Simulation summary

r2SCAN run on GaScYN3 in C2/m finished: CBM effective mass = 0.40 m_e
r2SCAN run on Ga2AlAsSb2 in P3m1 finished: CBM effective mass = 0.09 m_e
PBEsol run on SiC in P6_3mc, ε_biax = +1% in the (0001) plane finished: CBM effective mass = 0.47 m_e [experiment: unstrained SiC (phase not stated): electron mass = 0.6 m_e (mean value)]
PBE run on KCrP2O7 in C2 (remark: doubtful) finished: CBM effective mass = 2.56 m_e
mBJ run on RbLi6BiO6 in R-3m, on the lattice of KLi6BiO6 finished: CBM effective mass = 0.64 m_e
AM05 run on WHfO5 in Pm, +1.2% shear, axes [010] and [001] finished: CBM effective mass = 0.68 m_e
PBE+D3(BJ) run on ZnCdP2S6 in C2, under biaxial strain of +2% in the (001) plane, other dimensions fixed finished: CBM effective mass = 0.28 m_e
PBE run on ordered Sc0.8Ga0.2N in C2/m, ε_biax = -1% in the (100) plane finished: CBM effective mass = 0.30 m_e
LDA run on ordered Ge0.125Si0.875 in Pmm2, +3% shear, axes [100] and [010] (remark: doubtful: the gap is so narrow that the bands may be inverted) finished: CBM effective mass = 0.26 m_e
LDA run on ordered W0.5Mo0.5Te2 in P-3m1 finished: CBM effective mass = 0.49 m_e
GFN1-xTB (tight binding) run on h-BN, uniaxial strain ε = -0.75% along [1-100] finished: CBM effective mass = 0.71 m_e
PBEsol run on Zn3CdMg2O6 in Cm, uniaxial strain ε = -0.75% along [001] finished: CBM effective mass = 0.20 m_e
PBE run on CdZnBe10O12 in P1, ε_biax = +2% in the (010) plane finished: CBM effective mass = 0.57 m_e
r2SCAN run on Na2Si2O5 in Ccc2, ε_biax = +1% in the (001) plane finished: CBM effective mass = 0.52 m_e
PBEsol run on Hg3Zn3S5Se in P3m1 (remark: doubtful: the gap is so narrow that the bands may be inverted) finished: CBM effective mass = 0.05 m_e
LDA run on HfZn2GeO6 in R3 finished: CBM effective mass = 0.31 m_e
WC run on ordered Ba0.25Sr0.75F2 in R-3m, under biaxial strain of +1% in the (0001) plane, other dimensions fixed finished: CBM effective mass = 0.50 m_e
r2SCAN run on Ti2ScKO6 in Amm2 (remark: doubtful) finished: CBM effective mass = 2.08 m_e
LDA run on GaInSc2O6 in R3 finished: CBM effective mass = 0.44 m_e
rev-vdW-DF2 run on ZnPbS2 in P-6m2 (remark: doubtful) finished: CBM effective mass = 0.23 m_e
PBEsol run on GaS, 2D slab, +3% in-plane biaxial strain finished: CBM effective mass = 0.19 m_e
r2SCAN run on ordered CaSe0.25Te0.75 in P-4m2 (remark: doubtful) finished: CBM effective mass = 0.32 m_e
PBE run on Al2GaAsSb2 in Pm, +0.75% shear, axes [010] and [100] finished: CBM effective mass = 0.05 m_e
PBEsol run on AlGa2Y3N6 in Cm finished: CBM effective mass = 0.25 m_e
PW91 run on HfTi2SiO8 in C2/m, +2% biaxial strain in the (001) plane (remark: doubtful) finished: CBM effective mass = 1.28 m_e
r2SCAN run on Ag3AsS3 in R3c, ε_biax = -1.2% in the (0001) plane (remark: doubtful) finished: CBM effective mass = 0.48 m_e
r2SCAN+SOC run on wurtzite MgTe in P63mc, -1.5% biaxial strain in the (10-10) plane finished: CBM effective mass = 0.19 m_e
PBE run on Ga2InYO6 in P-3m1 finished: CBM effective mass = 0.30 m_e
LDA run on ZnMg2O3 in P-3m1 finished: CBM effective mass = 0.30 m_e
PBE run on ordered Mg0.2Zn0.8S in R3m finished: CBM effective mass = 0.18 m_e
r2SCAN run on LiNaAs2F12 in R-3m finished: CBM effective mass = 1.07 m_e
PBE run on GaInO3 in Cm, ε_biax = +1.2% in the (001) plane finished: CBM effective mass = 0.19 m_e